{"compound": "AuTlI4", "space_group": "P21/c", "system": "+1.5% biaxial strain in the (001) plane, other dimensions held", "method": "rev-vdW-DF2", "mean distance to the nearest neighbour [Å]": 2.813, "shortest distance from I to its first shell of neighbours [Å]": 2.667, "longest distance from I to its first shell of neighbours [Å]": 2.697}
{"compound": "Au5Cu3Sn8", "space_group": "C2/m", "system": "+1.5% biaxial strain in the (001) plane, other dimensions held", "method": "r²SCAN", "mean distance to the nearest neighbour [Å]": 2.722, "shortest distance from Cu to its first shell of neighbours [Å]": 2.637, "longest distance from Cu to its first shell of neighbours [Å]": 2.823}
{"compound": "tetragonal O5 V1 W1", "space_group": "I4mm", "system": "in the HfWO₅ lattice", "method": "PBE", "mean distance to the nearest neighbour [Å]": 1.911, "mean distance from the V site to its 5 nearest neighbours [Å]": 1.972}
{"compound": "monoclinic Cd1 O4 Sn3", "space_group": "C2/m", "system": "in the Sn₃GeO₄ lattice", "method": "rev-vdW-DF2", "mean distance to the nearest neighbour [Å]": 2.180, "mean distance from the Cd site to its 2 nearest neighbours [Å]": 2.294}
{"compound": "hexagonal Cr1 P1", "space_group": "P6₃/mmc", "system": "in the CrAs lattice", "method": "PBE", "mean distance to the nearest neighbour [Å]": 2.533, "mean distance from the P site to its 6 nearest neighbours [Å]": 2.533}
{"compound": "hexagonal La₂O₃", "system": "-3% (0001) biaxial strain, out-of-plane dimension fixed", "method": "PBEsol", "mean distance to the nearest neighbour [Å]": 2.360, "shortest distance from La to its first shell of neighbours [Å]": 2.292, "longest distance from La to its first shell of neighbours [Å]": 2.633}
{"compound": "orthorhombic ordered Ga₀.₅In₀.₅As₀.₅Sb₀.₅", "space_group": "Pmm2", "system": "ε = +2% along [010], all other strain components zero", "method": "PBE", "mean distance to the nearest neighbour [Å]": 2.644, "shortest distance from Ga to its first shell of neighbours [Å]": 2.578, "longest distance from Ga to its first shell of neighbours [Å]": 2.708}
{"compound": "trigonal Mo1 N2 Nb1", "space_group": "P3̄m1", "system": "strained +4.5% in shear between [11̄00] and [0001]", "method": "PBEsol", "mean distance to the nearest neighbour [Å]": 2.148, "shortest distance from Nb to its first shell of neighbours [Å]": 2.158, "longest distance from Nb to its first shell of neighbours [Å]": 2.230}
{"compound": "rhombohedral Co3 O7 P1", "space_group": "R3m", "system": "in the Fe₃PO₇ lattice", "method": "PBE", "mean distance to the nearest neighbour [Å]": 1.757, "mean distance from the Co site to its 4 nearest neighbours [Å]": 1.935}
{"compound": "rhombohedral H6 Hf1 Pb1", "space_group": "R3̄m", "system": "in the BaHfH₆ lattice", "method": "PBE", "mean distance to the nearest neighbour [Å]": 1.937, "mean distance from the Pb site to its 14 nearest neighbours [Å]": 2.749}
{"compound": "defect chalcopyrite CdIn₂Se₄", "system": "+3.6% (100) biaxial strain, out-of-plane dimension fixed", "method": "PBE", "mean distance to the nearest neighbour [Å]": 2.669, "shortest distance from In to its first shell of neighbours [Å]": 2.659, "longest distance from In to its first shell of neighbours [Å]": 2.662}
{"compound": "orthorhombic Cu1 O3 Sr2", "space_group": "Immm", "system": "+1.5% (001) biaxial strain, out-of-plane dimension fixed", "method": "PBEsol", "mean distance to the nearest neighbour [Å]": 2.127, "shortest distance from Sr to its first shell of neighbours [Å]": 2.494, "longest distance from Sr to its first shell of neighbours [Å]": 2.666}
{"compound": "CoNi3Ge2Si2", "space_group": "Pm", "system": "+1.5% biaxial strain in the (001) plane, other dimensions held", "method": "PBEsol", "mean distance to the nearest neighbour [Å]": 2.305, "shortest distance from Ge to its first shell of neighbours [Å]": 2.335, "longest distance from Ge to its first shell of neighbours [Å]": 2.800}
{"compound": "monoclinic Hf1 Si4 Ti2 W1", "space_group": "Pm", "system": "+3% (010) biaxial strain, out-of-plane dimension fixed", "method": "r²SCAN", "mean distance to the nearest neighbour [Å]": 2.529, "shortest distance from W to its first shell of neighbours [Å]": 2.605, "longest distance from W to its first shell of neighbours [Å]": 2.782}
{"compound": "HgZnO2", "space_group": "Cmmm", "system": "on the lattice of CdZnO2", "method": "r²SCAN", "mean distance to the nearest neighbour [Å]": 2.009, "mean distance from the Hg site to its 4 nearest neighbours [Å]": 2.236}
{"compound": "rhombohedral Al1 Bi1 O3", "space_group": "R3c", "system": "in the BiRuO₃ lattice", "method": "PBEsol", "mean distance to the nearest neighbour [Å]": 2.050, "mean distance from the Al site to its 6 nearest neighbours [Å]": 1.991}